DFT results

atomic silicon adsorbed on the Si-terminated (021) surface of TiSi2 in the C49 structure, unreconstructed surface; r2SCAN (remark: not checked against measurements; another, rearranged cut of this plane is lower; this ideal face wouldn't be stable in equilibrium); Vineyard pre-exponential factor of the jump rate along [100]: 6.6 THz; absolute value of the imaginary vibrational frequency at the transition state, along [100]: 1.7 THz